Calculated properties

r2SCAN+rVV10 predicts that Nb2Se5 in R-3m has a density ρ of 6.24 g/cm3, an E_compound − E_competing phases of 236 meV/atom, a cohesive energy per atom of 4.52 eV/atom and a DOS at E_F of 0.57 per eV per atom.
r2SCAN predicts that Cu2ScO4 in I4_1/a has a density ρ of 5.67 g/cm3, an E_compound − E_competing phases of 6 meV/atom and a cohesive energy per atom of 5.11 eV/atom.
r2SCAN gives Tc2Al in I4/mmm a density ρ of 8.87 g/cm3, an E_compound − E_competing phases of -112 meV/atom, a cohesive energy per atom of 5.83 eV/atom and a DOS at E_F of 0.57 per eV per atom. Measurements on it find a density of 8.895 g/cm³ (X-ray).
r2SCAN+rVV10 gives CsAuBr3 in I4/mcm a density ρ of 5.74 g/cm3, an E_compound − E_competing phases of -42 meV/atom, a cohesive energy per atom of 2.83 eV/atom and a DOS at E_F of 0.07 per eV per atom.
r2SCAN gives BaRe2O7 in C2/c a density ρ of 8.22 g/cm3, an E_compound − E_competing phases of 70 meV/atom and a cohesive energy per atom of 5.75 eV/atom.
r2SCAN predicts that Tc5RuSb in P2_1/m (treated as non-magnetic) has a density ρ of 10.52 g/cm3, a cohesive energy per atom of 5.74 eV/atom and a DOS at E_F of 0.795 per eV per atom.
r2SCAN+U+rVV10 predicts that K4AgCuSiF12 in P2/m has a density ρ of 3.52 g/cm3 and an E_compound − E_competing phases of 26 meV/atom.
r2SCAN gives V4CrRh in Cmmm a density ρ of 7.65 g/cm3, an E_compound − E_competing phases of 28 meV/atom, a cohesive energy per atom of 4.83 eV/atom and a DOS at E_F of 0.53 per eV per atom.
r2SCAN+U+rVV10 predicts that CrRuSbO7 in P2/c has a density ρ of 6.14 g/cm3, an E_compound − E_competing phases of 61 meV/atom and a DOS at E_F of 0.19 per eV per atom.
r2SCAN+rVV10 predicts that YZrIrO6 in Pca2_1 has a density ρ of 7.29 g/cm3, an E_compound − E_competing phases of 49 meV/atom and a cohesive energy per atom of 6.56 eV/atom.
r2SCAN+U gives CoFe3In3HfO12 in P6_3mc a density ρ of 6.65 g/cm3 and an E_compound − E_competing phases of 44 meV/atom.
r2SCAN predicts that ZrFeCo4Al2 in I4_1/amd has a density ρ of 7.21 g/cm3, an E_compound − E_competing phases of 55 meV/atom, a cohesive energy per atom of 4.94 eV/atom and a DOS at E_F of 0.22 per eV per atom.
r2SCAN+U gives Zn2Fe7O12 in C2/m a density ρ of 5.29 g/cm3 and an E_compound − E_competing phases of 12 meV/atom.
r2SCAN gives BaVSe4 in Pc a density ρ of 5.33 g/cm3, an E_compound − E_competing phases of 7 meV/atom and a cohesive energy per atom of 4.04 eV/atom.
r2SCAN predicts that CaBi2ZrS6 in P2/c has a density ρ of 4.62 g/cm3 and a cohesive energy per atom of 4.22 eV/atom.
r2SCAN+rVV10 gives cobalt thiogallate (CoGa2S4) in P-3m1 a density ρ of 3.93 g/cm3 and a cohesive energy per atom of 4.04 eV/atom.
r2SCAN+rVV10 gives CdAlGeAs3 in P222_1 a density ρ of 5.00 g/cm3, an E_compound − E_competing phases of 12 meV/atom and a cohesive energy per atom of 3.33 eV/atom.
r2SCAN predicts that Pt3Ge5 in Pmn2_1 has a density ρ of 10.97 g/cm3, an E_compound − E_competing phases of 19 meV/atom, a cohesive energy per atom of 4.92 eV/atom and a DOS at E_F of 0.34 per eV per atom.
r2SCAN gives ScNbO3 in Cmc21 a density ρ of 5.39 g/cm3 and a cohesive energy per atom of 7.03 eV/atom.
r2SCAN+rVV10 predicts that Mn3AgAsTe2 in P4/nmm has a density ρ of 5.86 g/cm3, an E_compound − E_competing phases of 45 meV/atom and a cohesive energy per atom of 3.50 eV/atom.
r2SCAN+U+rVV10 predicts that PbMnZrO5 in R32 has a density ρ of 7.37 g/cm3 and an E_compound − E_competing phases of 55 meV/atom.
r2SCAN+rVV10 gives ZnBe4Te5 in P4_2/mmc a density ρ of 5.20 g/cm3, an E_compound − E_competing phases of 116 meV/atom and a cohesive energy per atom of 3.34 eV/atom.
r2SCAN gives PtGeO4 in Cmmm (treated as non-magnetic) a density ρ of 9.07 g/cm3, a cohesive energy per atom of 4.69 eV/atom and a DOS at E_F of 0.106 per eV per atom.
r2SCAN+rVV10 gives ZnTi2GeS6 in Pm a density ρ of 3.43 g/cm3, an E_compound − E_competing phases of 50 meV/atom, a cohesive energy per atom of 4.52 eV/atom and a DOS at E_F of 0.09 per eV per atom.
r2SCAN gives GaNb3N6 in P2_1/m a density ρ of 6.67 g/cm3, an E_compound − E_competing phases of 73 meV/atom and a cohesive energy per atom of 6.00 eV/atom.
r2SCAN+rVV10 predicts that BiFeMoSbO7 in Cc has a density ρ of 6.80 g/cm3, an E_compound − E_competing phases of 62 meV/atom and a cohesive energy per atom of 4.96 eV/atom.
r2SCAN gives Li3MgMn4SiAs3 in P4mm a density ρ of 4.16 g/cm3, a cohesive energy per atom of 3.28 eV/atom and a DOS at E_F of 0.065 per eV per atom.
r2SCAN predicts that TiTa15Fe32Al16 in Im-3m has a density ρ of 10.27 g/cm3, an E_compound − E_competing phases of 2 meV/atom, a cohesive energy per atom of 5.46 eV/atom and a DOS at E_F of 0.16 per eV per atom.
r2SCAN predicts that FeAsTe in P2_1/c has a density ρ of 7.71 g/cm3, an E_compound − E_competing phases of 42 meV/atom, a cohesive energy per atom of 3.34 eV/atom and a DOS at E_F of 0.22 per eV per atom. As measured, it has a density of 7.98 g/cm³ (arsenopyrite type, 298 K, X-ray density).
r2SCAN predicts that disodium sulfate-II has a density ρ of 2.73 g/cm3, an E_compound − E_competing phases of 6 meV/atom and a cohesive energy per atom of 4.32 eV/atom. In experiments on Na2SO4 (Fddd), the cohesive energy is 2877.2 kJ/mol (298 K). In experiments on Na2SO4 (thenardite, Fddd), the density is 2.7 g/cm³.
r2SCAN gives BaGe2NbN5 in P21/c a density ρ of 5.30 g/cm3, an E_compound − E_competing phases of 8 meV/atom and a cohesive energy per atom of 5.17 eV/atom.
r2SCAN+rVV10 gives Sc2SnO5 in C2/c (treated as non-magnetic) a density ρ of 4.94 g/cm3 and a cohesive energy per atom of 6.41 eV/atom.